Calculated properties

* tetragonal Hf₂Nb₂Zn [I4/mmm]: optB86b-vdW ΔEf -0.1 eV/atom
* tetragonal Ag₂CaO₄ [I4₁/a]: HSE06 calculated VBM–CBM gap 2.5 eV
* tetragonal ScGa₅N₆ [P4̄m2]: PBEsol direction-averaged hole mass mh (harmonic mean) 0.668 m_0, modulus of rigidity (Hill average) 77.74 GPa, polycrystalline Young's modulus (Hill) 203.8 GPa, elastic stiffness coefficient c11 335.0 GPa, elastic stiffness coefficient c12 60.00 GPa
* cubic Ag₃SO₄F [P4̄3m], under uniaxial strain of -2% in the [110] direction: SevenNet-l3i5 (machine-learned potential) minimum optical phonon frequency ω_min at the Γ point (imaginary modes negative) 35.17 1/cm
* trigonal ordered BeHg₀.₅Zn₀.₅Te₂ [P3m1]: MGGAC direction-averaged hole mass mh (harmonic mean) 0.393 m_0
* tetragonal Sr₂RuN₂ [I4/mmm]: SCAN ΔEf -0.6 eV/atom
* tetragonal ordered CdTe₀.₅Se₀.₅ [P4̄m2]: LDA effective mass of electrons 0.04 m_0
* monoclinic CH₂As₄ [Pm]: r2SCAN+D3(BJ) mean atomic volume 17 A^3/atom